Computed values

L11 CuPt, ε_biax = +0.5% in the (0001) plane
functional: r2SCAN meta-GGA
remark: doubtful
near-Fermi-level density of states (DOS, window half-width ≈ 0.2 eV): 0.396 states/eV per atom